DFT results

compound & space group & method & heat of formation [eV per atom] \\
\hline
barium tantalum niobium oxide (Ba2TaNbO6) & Fm-3m & DFT-PBEsol & -2.96 \\
Ca-Mg-Cu compound CaMgCu & P4/nmm & PET-MAD-S 1.6 (machine-learned potential) & -0.09 \\